First-principles data

r²SCAN predicts that an In atom (bonded to 5 O; to 6 O without the defect; 2.97 Å from the defect) at interstitial H (charge -1; as H on metal; nearest metals Ga at 1.5 Å, In at 3.0 Å, In at 3.0 Å, Ga at 3.1 Å and Ga at 3.2 Å) in amorphous In-Ga-O with In:Ga = 1:2 (remark: not checked against measurements; a learned potential made the glass; usually not the lowest form at this charge; without the cell's charged background, about 0.2 eV higher per unit of positive charge; with the core hole its sign may differ) has an initial-state In 1s core-level shift (CLS) from the mean In binding energy in the defect-free film of 0.18 eV and an In 1s binding energy shift in the initial-state approximation, relative to the same atom without the defect of 0.15 eV. r²SCAN predicts that Ca/Ta co-substituted wurtzite AlN with cation-site fractions of 25% Ca and 12.5% Ta (fully relaxed, single Al₃₀Ca₁₂Ta₆N₄₈ SQS) has a static relative permittivity εr normal to c at constant strain of 11.04 and a clamped static relative permittivity along the c axis of 13.44. r²SCAN gives an O atom (bonded to 2 Ga and 1 Zn at 1.81 to 1.97 Å) in InGaZnO₄ (amorphous, low density, 4.75 g/cm³) (no defects, quench #7) (remark: such values missed their lab check; a learned potential made the glass) a ¹⁷O quadrupolar coupling constant C_Q of 4.70 MHz and an asymmetry ηQ of the quadrupole coupling tensor of 0.55. r²SCAN gives a Ga atom (bonded to 4 O; 3.14 Å from the defect) at interstitial H (charge -1; as a hydroxyl; nearest metals Ga at 2.4 Å, Zn at 2.6 Å, In at 2.7 Å, In at 2.7 Å and Zn at 3.0 Å) in amorphous oxide with a metal composition of In:Ga:Zn = 1:3:6 (remark: not checked against measurements; a learned potential made the glass; metals trap two of the electrons, and in HSE06 such forms are almost never as stable as charge +1; without the cell's charged background, about 0.2 eV higher per unit of positive charge; with the core hole its sign may differ) an initial-state Ga 1s core-level shift (CLS) from the mean Ga binding energy in the defect-free film of 0.50 eV and a Ga 1s binding energy shift in the initial-state approximation, relative to the same atom without the defect of 0.22 eV. HSE06 + transition-state theory with a kT/h prefactor gives a Si•(O₂Si) dangling bond near the Si(001)/SiO₂ boundary in interface model 2 (0.9 Å into the amorphous SiO2 from interface 1, total charge 0, reaction: Si-H + HF → Si-F + H2) (remark: one path at one site in one model; not checked against measurements) a log10 of the reverse-reaction rate per second with zero-point vibrational energy correction, 125 °C of -21.8 and a log10 of the reverse-reaction rate per second with zero-point vibrational energy correction, 400 °C of -7.4. r²SCAN with semicore states predicts that an O atom (bonded to 3 Ga at 1.82 to 1.97 Å) (the higher in coupling of 2 such) in amorphous In-Ga-O with In:Ga = 1:5 (no defects, quench #2) (remark: such values missed their lab check; a learned potential made the glass) has a ¹⁷O quadrupolar coupling constant C_Q of 5.73 MHz. ωB97M-V//ωB97X-D3(BJ) predicts that the gas-phase dissociation Hf(MeCp)Me(OMe)⁻ → HfMe(OMe) + MeCp⁻ (remark: not checked against measurements; more diffuse functions might bind the anion more) has a fragmentation energy at 0 K of 2.87 eV. LAK on r²SCAN geometries predicts that a Zn atom (neighbours O at 1.92, 1.96 and 1.97 Å; H at 1.68 and 1.78 Å; nearest metal Ga at 3.10 Å; 1.68 Å from the defect) at an O vacancy holding two H (charge +1; as two H on metals; the missing O was bonded to 2 Ga and 1 Zn; nearest metals Ga at 2.0 Å, Zn at 2.0 Å, Ga at 2.4 Å, Zn at 3.1 Å and Ga at 3.2 Å) in amorphous Ga-Zn oxide (Ga:Zn = 1:1) (remark: a learned potential made the glass; the structure isn't a minimum in HSE06; this form is never the stable one in HSE06) has a Ns↑ − Ns↓ in the atom's PAW sphere of -0.010 electrons, a np↑ − np↓ within the atomic PAW sphere of -0.002 electrons and a d-projected spin population within the atomic PAW sphere of 0.056 electrons. TASK on r²SCAN+rVV10 geometries predicts that a wurtzite-phase Al₀.₆₇Sc₀.₃₃N (0001) layer between two grounded Ru-terminated RuAl (001) contacts (8-cation-layer monodomain film, minority cations ordered in zigzag chains, sharp interfaces, CsCl-structure RuAl electrodes strained to the film lattice) (remark: the same calculation in HSE06 missed its lab check; the electrode is strained by up to 5.5%) has a Schottky barrier for electrons ΦBn (P away from the contact) of 1.82 eV, a Φn (P pointing toward the interface) of 1.15 eV, a depth of the valence-band maximum below the electrode Fermi level (P away from the interface) of 1.98 eV and a hole barrier height for polarization directed toward the interface of 2.65 eV. rev-vdW-DF2 + harmonic transition-state theory gives migration of the O atom deeper into Ir at its (111) surface (O overlayer of areal density 10.3 nm⁻² (6 atoms per cell), most weakly held atom penetrating from its optimal site on the surface to its optimal site no more than 2.15 Å beneath it, remainder left adsorbed) (remark: not checked against measurements; the saddle leads to a state with a displaced host atom) a log₁₀(k/s⁻¹) at 200 °C of -12.9, a log₁₀(k/s⁻¹) at 300 °C of -8.4 and a log₁₀(k/s⁻¹) at 400 °C of -5.3. HSE06 predicts that an O₂ molecule at an interstitial site in amorphous InGaZnO with an In:Ga:Zn ratio of 4:2:3 (site beside a cavity, triplet O₂ when q = 0, metal-bonded through only one O, O–In bond length 2.58 Å) (remark: a learned potential made the glass; not checked against measurements, and a related check on crystals missed; one site in one model) has an effective electron–electron correlation energy U of 0.21 eV. PBE0-D3(BJ)//ωB97X-D3(BJ) gives the gas-phase ligand exchange SiH3N(CH3)2 + BCl3 → SiH2ClN(CH3)2 + BHCl2 (remark: not checked against measurements) a Δ‡H at 298 K (singlet PES, referenced to separated reactants) of 28.9 kJ/mol. ωB97M-V//ωB97X-D3(BJ) gives the gas-phase ion-pair formation e⁻ + SiH2(OSiMe3) → SiH2⁻ + OSiMe3⁺ (rearranged) + e⁻ (remark: not checked against measurements) a thermochemical reaction threshold ΔE(0 K) of 9.33 eV. LAK predicts that alpha-MoGe₂ (r²SCAN geometry, b < a < c setting) has a product of bulk resistivity and electron mean free path for current along a, with constant mean free path of 124 ×10⁻¹⁶ Ω m², a b-axis ρ₀λ figure of merit in the constant-mean-free-path approximation of 123 ×10⁻¹⁶ Ω m², a ρλ along the c axis at constant λ of 131 ×10⁻¹⁶ Ω m² and a product of bulk resistivity and electron mean free path ρ0λ (constant λ, conductivity averaged over directions) of 126 ×10⁻¹⁶ Ω m². rev-vdW-DF2 gives the reaction MoCp(CO)2(NO)* → MoCp(CO)(NO)* + CO* on Mo(111) (remark: it probably has a faster way to split) a d(Mo–C) at the transition state for the bond being cleaved of 2.63 angstrom, a magnitude of the TS imaginary frequency with the slab atoms held fixed of 120 1/cm, a total net Bader charge of the adsorbed species in the TS geometry of -2.82 e and a ZPE(TS) − ZPE(reactant state) of -0.03 eV. ωB97M-V//r²SCAN+rVV10 with a CCSD(T) cluster correction gives the etch step (*Si)SiCl3 → *SiCl + SiCl2(g) (SiCl2 leaving; once the site has reacted with 2 Cl2) on Si(100)-(2×1), with one Cl on each dimer atom (1.18 nm² cell) (remark: r2SCAN+rVV10 missed its lab check on desorption; includes the strain of a crowded layer) a reaction energy including product desorption of 0.83 eV and a reaction energy of the product desorption step of 0.10 eV. a collision-limit estimate on r²SCAN-D4//PBE0-D3(BJ) gives the gas-phase reaction HfI(OMe)3 → Hf(OMe)3 + I (remark: not checked against measurements) a log10 of the upper-bound first-order rate constant (s⁻¹) in the high-pressure limit at 200 °C of -21.8, a log10 of the upper-bound first-order rate constant (s⁻¹) in the high-pressure limit at 300 °C of -14.7 and a log10 of the upper-bound first-order rate constant (s⁻¹) in the high-pressure limit at 400 °C of -9.7. r²SCAN+rVV10 predicts that tetragonal (P42/nmc) ZrO2 with N on 3.12% of the anion sites and F on 3.12% of the anion sites (fully relaxed Zr₃₂O₆₀N₂F₂ supercell) has a mean net Bader charge of Zr of 2.69 e, a mean net Bader charge of O of -1.35 e, a mean net Bader charge of N of -1.69 e and a mean net Bader charge of F of -0.81 e. HSE06 on r²SCAN+rVV10 geometries gives a 4-layer stack of MoSi2N4 in AbBcBbA BcCaCcB CaAbAaC AbBcBbA stacking (site order: bottom to top, uppercase = anion) (remark: not checked against measurements) a VBM at Γ relative to the vacuum level above of -5.480 eV, a wavefunction weight on layer 1 from the bottom at the valence band edge Ev of 89 %, a wavefunction weight on layer 2 from the bottom at the valence band edge Ev of 10 %, a wavefunction weight on layer 3 from the bottom at the valence band edge Ev of 0.00 %, a wavefunction weight on layer 4 from the bottom at the valence band edge Ev of 0.00 % and an EC(K) − E_vac,top of -3.492 eV. B2GP-PLYP-D3(BJ)//ωB97X-D3(BJ) gives the InBr₂(CO) + Br⁺ + 2e⁻ channel in the electron ionization of gas-phase InBr₃(CO) (remark: not checked against measurements) a thermochemical reaction threshold ΔE(0 K) of 14.93 eV. LDA on r²SCAN+rVV10 geometries predicts that an unsupported 7-cation-layer (110) slab cleaved from ferroelectric o-HfO₂ (Pca21) (polar axis along c, clean surfaces) (remark: not checked against measurements) has an E_surf (mean of both faces) of 2.00 J/m^2, a ΔE_tot w.r.t. the bulk P21/c phase of 699.3 meV per cation, a bulk energy of the parent phase with respect to monoclinic P21/c bulk of 48.6 meV per cation and an absolute vacuum-level difference between the two surfaces of 0.12 eV. RPBE predicts that TiN (space group Fm3̄m) (under uniaxial tension along [110], all other stress components relaxed) (remark: not checked against measurements; in r2SCAN an instability sets in before the peak) has an ε_eng at peak tensile stress of 32.5 %. rev-vdW-DF2 gives Ta(CH₃)₂Cl₂(ads) → Ta(CH₃)₂Cl(ads) + Cl(ads) on Si-terminated TaSi₂(101̄2) (remark: this method missed its lab check; the surface itself rearranges) an activation energy (Ea) relative to the adsorbed reactant state of 0.43 eV. LDA predicts that vacancy-compensated Sr-doped Pca2₁ ZrO₂, Sr on 3.12% of cation sites and vacancies on 1.56% of O sites (fully relaxed, one Zr₃₁SrO₆₃ SQS, uniform switching through the tetragonal P4_2/nmc structure) (remark: the same calculation in r2SCAN+rVV10 missed its lab check; real films switch at far lower fields) has an intrinsic coercive field for forward switching, from the steepest slope of the energy path of 7.5 MV/cm and a homogeneous-switching coercive field from the path's steepest slope, backward of 6.4 MV/cm.